cuprite copper(I) oxide, N_O–Cl_O center, charge 0, Cs symmetry
functional: HSE06 at r2SCAN's lattice
remark: the structure may be metastable in r2SCAN
mean N–Cu distance (defect N to 4 Cu neighbours): 1.856 Å

bare Al(111) substrate, ordered monolayer of the alkyne C20H38 (R-C≡CH → RCC* + ½ H2, R = octadecyl)
functional: BEEF-vdW on rev-vdW-DF2 geometries
remark: not checked against measurements; a thicker slab binds a little more weakly; a small difference, which magnifies errors
reaction energy per additional molecule as coverage goes from 3.63 to 4.15 nm⁻² (negative if favourable): -1.4 eV
reaction energy per additional molecule as coverage goes from 4.15 to 4.84 nm⁻² (negative if favourable): 0.4 eV